Simulation summary

r²SCAN gives tetragonal TlInSeI6 in I-4 a relative permittivity ε_r (electronic contribution, averaged over directions) of 8.058 and an isotropically averaged refractive index n(λ → ∞) of 2.839.
PBEsol predicts that monoclinic Mg3Zn3S2Te3Se in Cm has a relative permittivity ε_r (electronic contribution, averaged over directions) of 6.411 and an isotropically averaged refractive index n(λ → ∞) of 2.532.